First-principles data

Within r2SCAN on r2SCAN+rVV10 geometries, a C atom (bonded to 2 H and 2 C; one of 2 alike) of intact adsorbed (benzene)(1,3-cyclohexadiene)ruthenium on Mo(110), with half a layer of O in threefold hollows (2×1) (coverage 0.89 per nm²) (remark: partly dissociated, with a bond stretched by over 18%; at best metastable, as a reacted form is lower) is found to have a C Bader charge (ground state) of 0.04 e.
Within r2SCAN on r2SCAN+rVV10 geometries, a C atom (bonded to 3 H and C; one of 2 alike) of intact adsorbed Mg(EtCp)2 on α-cristobalite SiO2(101) with 4.9 Q³ silanols/nm² (coverage 0.61 per nm²) is found to have a C Bader charge (ground state) of 0.06 e, a Bader charge on C in the core-hole state, including the charge of the hole of -1.09 e, a ΔN_Bader of the adsorbate (core-hole state minus ground state, overestimates charge transfer) of 0.04 and a difference between the highest and lowest initial-state C 1s shifts of like atoms of 0.07 eV.
Within r2SCAN on r2SCAN+rVV10 geometries, a C atom (bonded to 3 C and N; C-C 1.52 to 1.53 Å, C-N 1.55 Å) of intact adsorbed SiH2(NHtBu)2 on bare CoSi2(111), ending in a Si-Co-Si trilayer (coverage 0.91 per nm²) (remark: at best metastable, as a reacted form is lower) is found to have a C Bader charge (ground state) of 0.30 e, a Bader charge on C in the core-hole state, including the charge of the hole of -0.73 e and a ΔN_Bader of the adsorbate (core-hole state minus ground state, overestimates charge transfer) of 0.39.
A C atom (bonded to 3 H and N; one of 8 alike) of intact adsorbed Mo(NMe2)4 on clean (0001) surface of ruthenium (coverage 0.99 per nm²) was studied in r2SCAN on r2SCAN+rVV10 geometries, where its C Bader charge (ground state) equals 0.29 e, its Bader charge on C in the core-hole state, including the charge of the hole equals -0.81 e, its ΔN_Bader of the adsorbate (core-hole state minus ground state, overestimates charge transfer) equals 0.67 and its difference between the highest and lowest initial-state C 1s shifts of like atoms equals 0.74 eV.
A C atom (bonded to 3 H and Ga; one of 2 alike) of intact adsorbed GaMe3 on amorphous Al2O3 with 7.2 F atoms/nm² (coverage 0.90 per nm²) was studied in r2SCAN on r2SCAN+rVV10 geometries (remark: one small patch, and a learned potential made the glass; the surface is metastable, as it has a lower form; at best metastable, as a reacted form is lower; a bond of the surface opens), where its C Bader charge (ground state) equals -0.40 e, its Bader charge on C in the core-hole state, including the charge of the hole equals -1.24 e, its ΔN_Bader of the adsorbate (core-hole state minus ground state, overestimates charge transfer) equals 0.10 and its difference between the highest and lowest initial-state C 1s shifts of like atoms equals 0.26 eV.
Within r2SCAN on r2SCAN+rVV10 geometries, a C atom (bonded to 3 H and N; C-N 1.46 Å; one of 2 alike) of intact adsorbed SiMe2(NMe2)2 on (2×2) phase of fcc-site O on Ir(111) at 1/4 ML coverage (coverage 0.98 per nm²) is found to have a C Bader charge (ground state) of 0.30 e, a Bader charge on C in the core-hole state, including the charge of the hole of -0.74 e and a ΔN_Bader of the adsorbate (core-hole state minus ground state, overestimates charge transfer) of 0.46.
A C atom (in C4H11NSi; bonded to 3 H and C; C-C 1.51 Å) of reacted SiH3(NEt2) (split into C4H11NSi (on Al and Ru) and 2 × H (on Ru)) on bare, unpassivated (110) RuAl (coverage 1.00 per nm²) was studied in r2SCAN on r2SCAN+rVV10 geometries (remark: other products may be lower), where its C Bader charge (ground state) equals 0.02 e, its Bader charge on C in the core-hole state, including the charge of the hole equals -1.11 e and its ΔN_Bader of the adsorbate (core-hole state minus ground state, overestimates charge transfer) equals 0.53.
Within r2SCAN on r2SCAN+rVV10 geometries, a C atom (bonded to 3 H and O) of intact adsorbed SiMe3(OMe) on bare, unpassivated (110) NiAl (coverage 1.08 per nm²) is found to have a C Bader charge (ground state) of 0.37 e.
Within r2SCAN on r2SCAN+rVV10 geometries, a C atom (bonded to 2 O and C) of intact adsorbed acetic acid on bare, unpassivated amorphous InGaZnO4 (coverage 0.86 per nm²) (remark: one small patch, and a learned potential made the glass; at best metastable, as a reacted form is lower; less sure, as electrons probably drifted into a level that the hole pulls down) is found to have a Bader charge on C in the core-hole state, including the charge of the hole of 0.46 e and a ΔN_Bader of the adsorbate (core-hole state minus ground state, overestimates charge transfer) of 0.28.
Within r2SCAN on r2SCAN+rVV10 geometries, a C atom (bonded to 3 H and C; one of 4 alike) of intact adsorbed SiH3(NiPr2) on p(2×2) asymmetric-dimer reconstruction of clean Si(100) (coverage 0.85 per nm²) (remark: at best metastable, as a reacted form is lower) is found to have a C Bader charge (ground state) of -0.04 e, a Bader charge on C in the core-hole state, including the charge of the hole of -1.15 e, a ΔN_Bader of the adsorbate (core-hole state minus ground state, overestimates charge transfer) of 0.15 and a difference between the highest and lowest initial-state C 1s shifts of like atoms of 0.18 eV.
Within r2SCAN on r2SCAN+rVV10 geometries, a C atom (in C8H13HfO; bonded to 3 C and Hf) of the adsorbed product of the step O-H* + Hf(MeCp)2Me(OMe) → O-Hf(MeCp)Me(OMe)* + MeCpH on hydroxylated monoclinic HfO2(-111), with 2.3 terminal OH and 2.3 bridging OH per nm² (coverage 0.76 per nm²) (remark: the product may have lower forms) is found to have a C Bader charge (ground state) of -0.12 e, a Bader charge on C in the core-hole state, including the charge of the hole of -1.23 e and a ΔN_Bader of the adsorbate (core-hole state minus ground state, overestimates charge transfer) of 0.17.
A C atom (bonded to 3 H and C; one of 4 alike) of gaseous bis(acetylacetonato)nickel (Ni(acac)2) (isolated molecule) was studied in r2SCAN on r2SCAN+rVV10 geometries, where its C Bader charge (ground state) equals 0.03 e and its Bader charge on C in the core-hole state, including the charge of the hole equals -1.11 e.